Calculations on CuTl2PS2 [I-4m2] with LAK yield a theoretical E_g of 0.00 eV.
With r²SCAN, we obtain for Cu2 Ni1 Ti1 [P4/nmm] a theoretical E_g of 0.00 eV.